DFT results

MgTa2Ir3 in No. 123 by r2SCAN => shear modulus 92.0 GPa, Young's modulus E 240 GPa, Poisson ratio 0.31, mass density 17 g cm⁻³, hydrostatic bulk modulus 205 GPa, universal anisotropy index (5G_V/GR + KV/KR − 6) 0.28
SrLaCoO4 in No. 107 by r2SCAN+U => shear modulus 92.8 GPa, Young's modulus E 234 GPa, Poisson ratio 0.26, mass density 6.53 g cm⁻³, hydrostatic bulk modulus 162 GPa, universal anisotropy index (5G_V/GR + KV/KR − 6) 0.18
Na2ZnGeO4 in No. 7 by r2SCAN => shear modulus 29.7 GPa, Young's modulus E 79.0 GPa, Poisson ratio 0.33, mass density 3.89 g cm⁻³, hydrostatic bulk modulus 75.8 GPa, universal anisotropy index (5G_V/GR + KV/KR − 6) 0.91
YGa2Al in No. 123 by r2SCAN => shear modulus 48.0 GPa, Young's modulus E 119 GPa, Poisson ratio 0.23, mass density 5.56 g cm⁻³, hydrostatic bulk modulus 74.2 GPa, universal anisotropy index (5G_V/GR + KV/KR − 6) 0.04
Hf4GaGeC2 in No. 187 by r2SCAN => shear modulus 109 GPa, Young's modulus E 266 GPa, Poisson ratio 0.22, mass density 11.4 g cm⁻³, hydrostatic bulk modulus 157 GPa, universal anisotropy index (5G_V/GR + KV/KR − 6) 0.02
FeP5O15 in P21/m by r2SCAN+U+rVV10 => shear modulus 19.4 GPa, Young's modulus E 48.3 GPa, Poisson ratio 0.24, mass density 2.56 g cm⁻³, hydrostatic bulk modulus 28.7 GPa, universal anisotropy index (5G_V/GR + KV/KR − 6) 1.6
Ca2Ge2Bi in No. 127 by r2SCAN+rVV10 => shear modulus 29.4 GPa, Young's modulus E 74.5 GPa, Poisson ratio 0.26, mass density 5.68 g cm⁻³, hydrostatic bulk modulus 52.5 GPa, universal anisotropy index (5G_V/GR + KV/KR − 6) 0.26
HfPtCuZn in No. 216 by r2SCAN => shear modulus 25.1 GPa, Young's modulus E 71.7 GPa, Poisson ratio 0.43, mass density 13.5 g cm⁻³, hydrostatic bulk modulus 168 GPa, universal anisotropy index (5G_V/GR + KV/KR − 6) 1.9
2H-niobium(IV) selenide in No. 194 by r2SCAN+rVV10 => shear modulus 27.1 GPa, Young's modulus E 67.7 GPa, Poisson ratio 0.25, mass density 6.22 g cm⁻³, hydrostatic bulk modulus 34.4 GPa, universal anisotropy index (5G_V/GR + KV/KR − 6) 3.5 [measured: density 6.3 g/cm³, bulk modulus 41 GPa]
Ti3Cu2Al in No. 123 by r2SCAN => shear modulus 64.9 GPa, Young's modulus E 167 GPa, Poisson ratio 0.28, mass density 5.54 g cm⁻³, hydrostatic bulk modulus 128 GPa, universal anisotropy index (5G_V/GR + KV/KR − 6) 0.91
yttrium(III) fluoride in No. 165 by r2SCAN => shear modulus 58.7 GPa, Young's modulus E 154 GPa, Poisson ratio 0.31, mass density 5.28 g cm⁻³, hydrostatic bulk modulus 137 GPa, universal anisotropy index (5G_V/GR + KV/KR − 6) 0.21 [measured: YF3 (Pnma): density 5.07 g/cm³]
Ca3Pt7Au2 in No. 166 by r2SCAN => shear modulus 53.4 GPa, Young's modulus E 143 GPa, Poisson ratio 0.34, mass density 13.8 g cm⁻³, hydrostatic bulk modulus 151 GPa, universal anisotropy index (5G_V/GR + KV/KR − 6) 0.53
Cu2InGe in No. 11 by r2SCAN => shear modulus 25.6 GPa, Young's modulus E 69.4 GPa, Poisson ratio 0.36, mass density 7.90 g cm⁻³, hydrostatic bulk modulus 65.6 GPa, universal anisotropy index (5G_V/GR + KV/KR − 6) 8.9
lithium silicofluoride in No. 150 by r2SCAN => shear modulus 31.1 GPa, Young's modulus E 78.1 GPa, Poisson ratio 0.26, mass density 2.99 g cm⁻³, hydrostatic bulk modulus 52.6 GPa, universal anisotropy index (5G_V/GR + KV/KR − 6) 0.17 [measured: density 2.914 g/cm³ (trigonal, X-ray density)]
TiNiIn in P63/mmc by r2SCAN => shear modulus 60.1 GPa, Young's modulus E 157 GPa, Poisson ratio 0.31, mass density 7.84 g cm⁻³, hydrostatic bulk modulus 137 GPa, universal anisotropy index (5G_V/GR + KV/KR − 6) 0.12
La3YCu2 in No. 26 by r2SCAN => shear modulus 17.6 GPa, Young's modulus E 46.6 GPa, Poisson ratio 0.32, mass density 6.39 g cm⁻³, hydrostatic bulk modulus 43.0 GPa, universal anisotropy index (5G_V/GR + KV/KR − 6) 0.50
Pd8Zn in I4/mmm by r2SCAN => shear modulus 49.4 GPa, Young's modulus E 136 GPa, Poisson ratio 0.37, mass density 11.5 g cm⁻³, hydrostatic bulk modulus 181 GPa, universal anisotropy index (5G_V/GR + KV/KR − 6) 1.6
BaPdBi in P63/mmc by r2SCAN+rVV10 => shear modulus 18.0 GPa, Young's modulus E 48.4 GPa, Poisson ratio 0.34, mass density 8.05 g cm⁻³, hydrostatic bulk modulus 47.6 GPa, universal anisotropy index (5G_V/GR + KV/KR − 6) 0.71
Y2Pd3ZnSi4 in P-4m2 by r2SCAN => shear modulus 44.6 GPa, Young's modulus E 120 GPa, Poisson ratio 0.35, mass density 6.57 g cm⁻³, hydrostatic bulk modulus 132 GPa, universal anisotropy index (5G_V/GR + KV/KR − 6) 0.52
Mg2ScNb3N6 in No. 12 by r2SCAN => shear modulus 144 GPa, Young's modulus E 359 GPa, Poisson ratio 0.25, mass density 5.97 g cm⁻³, hydrostatic bulk modulus 238 GPa, universal anisotropy index (5G_V/GR + KV/KR − 6) 0.31
SrBi7Ti6O24 in No. 1 by r2SCAN => shear modulus 55.5 GPa, Young's modulus E 138 GPa, Poisson ratio 0.24, mass density 7.54 g cm⁻³, hydrostatic bulk modulus 85.9 GPa, universal anisotropy index (5G_V/GR + KV/KR − 6) 0.65
La8Au2Ga in C2/m by r2SCAN => shear modulus 16.3 GPa, Young's modulus E 42.6 GPa, Poisson ratio 0.30, mass density 7.60 g cm⁻³, hydrostatic bulk modulus 35.7 GPa, universal anisotropy index (5G_V/GR + KV/KR − 6) 0.77
CaZrPt2 in No. 123 by r2SCAN => shear modulus 40.2 GPa, Young's modulus E 107 GPa, Poisson ratio 0.33, mass density 10.6 g cm⁻³, hydrostatic bulk modulus 101 GPa, universal anisotropy index (5G_V/GR + KV/KR − 6) 0.19
La2Mg3Ni2In in No. 8 by r2SCAN => shear modulus 30.0 GPa, Young's modulus E 76.8 GPa, Poisson ratio 0.28, mass density 5.46 g cm⁻³, hydrostatic bulk modulus 58.1 GPa, universal anisotropy index (5G_V/GR + KV/KR − 6) 1.1